Computed values

Within rVV10, ScAl3P4S12Se4 (space group P1) is found to have an electron effective mass of 0.93 m_0. ordered Hf0.5Ti0.5O2 (space group P-421m) (ε_biax = +1% in the (001) plane, all other strains zero) was studied in r²SCAN (remark: doubtful), where its electron effective mass equals 3.47 m_0. CsAgF6 (space group R-3) was studied in HSE06 (remark: doubtful), where its electron effective mass equals 3.42 m_0. C4H10N4Se2 (space group P21/c) was studied in r2SCAN+D3(BJ), where its electron effective mass equals 1.13 m_0. Within LAK, Pb5GeO8 (space group P-1) ((001) plane strained biaxially by +2%) (remark: doubtful) is found to have an electron effective mass of 1.41 m_0. LaHfNO2 (space group Pmma) was studied in PBEsol, where its electron effective mass equals 0.51 m_0. CuCNS (space group P63mc) was studied in PBEsol, where its electron effective mass equals 0.77 m_0. In experiments on SiO2 (amorphous), the electron mass is 0.5 m_e (film, tunnelling effective mass, thermally grown thin oxide, Fowler-Nordheim tunnelling). beta-cristobalite silica (space group I-42d) ((100) plane strained biaxially by -1.2%) was studied in PBEsol, where its electron effective mass equals 0.53 m_0. Within r²SCAN, Ag3AsO3 (space group R3c) ((0001) plane strained biaxially by +1.5%) is found to have an electron effective mass of 1.14 m_0. chlorine (Cl) (space group Cmce) (+1.5% uniaxial deformation along [100]) was studied in LDA (remark: doubtful: the cell may not be fully relaxed), where its electron effective mass equals 1.86 m_0. Within r²SCAN, K3RbCl8F4 (space group I4/mmm) is found to have an electron effective mass of 0.56 m_0. ordered Ta1.5Nb0.5O5 (space group Cm) ((001) plane strained biaxially by -1.6%) was studied in r²SCAN, where its electron effective mass equals 0.76 m_0. ZnGaNO (space group Pca21) (-3% uniaxial deformation along [100]) was studied in r²SCAN, where its electron effective mass equals 0.19 m_0. Mg2Cd5S5Se2 (space group R3m) was studied in HSE06, where its electron effective mass equals 0.27 m_0. Within vdW-DF2, KNbO3 (space group Amm2) (at 2.5 GPa) is found to have an electron effective mass of 0.52 m_0. LuScGe2O7 (space group C2) was studied in HSE06, where its electron effective mass equals 0.44 m_0.